First-principles data

We ran MACE-MPA-0+D3(BJ) (machine-learned potential) on Hf2ScKO6 [P4/mmm] and found that its atomic volume is 13.3 Å^3/atom. We ran PBEsol on Mo4N3 [I4/mmm] and found that its atomic volume is 10.7 Å^3/atom. We ran revPBE on a two-dimensional structure of In3TeSeS (remark: doubtful: it includes the strain energy of another functional's geometry) and found that its formation enthalpy is -0.47 eV per atom. We ran LDA on ZnHgO2 [Cmmm] (uniaxial strain ε = +3.6% along [100]) and found that its atomic volume is 14.8 Å^3/atom.